| formula | symmetry | case | functional | remark | result |
|---|---|---|---|---|---|
| HfAs2 | P4/nmm | - | the learned potential PET-MAD, at its own relaxed structure and not DFT's | - | equilibrium volume predicted by a machine-learned interatomic potential 18.94 Å3/atom; MLIP formation energy (MLIP-relaxed structures) -0.826 eV/atom; ML-potential decomposition energy (negative if stable, all structures relaxed with the same potential) -23 meV/atom |
| NpPt2Ge2 | P4/nmm | - | r²SCAN | - | theoretical density 13.63 g/cc; decomposition energy (negative if stable) 50 meV/atom; atomization energy per atom 5.51 eV/atom; N(E_F) 0.47 per eV per atom |
| CuHgO2 | P21/c | - | r2SCAN+rVV10 | - | ΔE_f -0.59 eV/atom |
| RbSnBr3 | Cmcm | - | HSE06 | - | theoretical E_g 2.64 eV |
| Ti2TaNb | F-43m | - | PBE | - | shear elastic modulus 28 GPa; Young modulus 79 GPa |
| Pr₂CoTiO₆ | P2₁/c | - | r2SCAN+U | 4f moments left out | largest local moment 2.60 μ_B; magnetisation μ_0M 0.00 T; energy change from FM to the most stable non-FM ordering -4 meV per magnetic atom |
| Co₂ZrIn | Fm-3m | double counting: fixed, kelvin: 600 | PBEsol+DMFT at 600 K with a fixed double counting, paramagnetic | - | DMFT spectral gap in the paramagnetic state 0.0 eV; mass enhancement m*/m from DFT+DMFT 2.0; linear specific-heat coefficient γ (DMFT, per f.u.) 29.5 mJ/(mol K²); DMFT long-time local moment along one axis in the paramagnetic state, maximum over sites 0.5 μ_B; largest equal-time local moment ⟨m_z²⟩^(1/2) from dynamical mean-field theory (DMFT) 1.46 μ_B |
| Eu₂PBr | R-3m | - | r²SCAN | - | largest local moment 6.81 μ_B; magnetisation μ_0M 1.40 T; absolute DOS spin polarization at E_F 100 %; energy change from FM to the most stable non-FM ordering 6 meV per magnetic atom |
| Cs₂Rh₂F₁₃ | P-1 | - | r²SCAN | - | largest local moment 1.02 μ_B; magnetisation μ_0M 0.00 T; energy change from FM to the most stable non-FM ordering -1 meV per magnetic atom |
| LaZnNS | R3m | - | HSE06 | - | ΔE_f -1.29 eV/atom |
| Ra₃CoO₄ | R-3c | - | r²SCAN | - | largest local moment 2.23 μ_B; magnetisation μ_0M 0.22 T; energy change from FM to the most stable non-FM ordering 1.2 meV per magnetic atom |
| Eu₃Pd₂ | R-3 | - | r²SCAN | - | theoretical density 8.04 g/cc; atomization energy per atom 3.58 eV/atom; N(E_F) 0.76 per eV per atom |
| LiV3O6 | R-3 | - | r²SCAN | - | ΔE_f -2.61 eV/atom |
| Cs₂CaO₂ | Ibam | - | PBE | - | average volume per atom 25.6 Å3/atom |
| Ba2MgF6 | I4/mmm | - | r²SCAN | - | ΔE_f -4.07 eV/atom |
| CaIn₄ | I4/mmm | - | r²SCAN | - | theoretical density 5.86 g/cc; atomization energy per atom 2.62 eV/atom; N(E_F) 0.23 per eV per atom |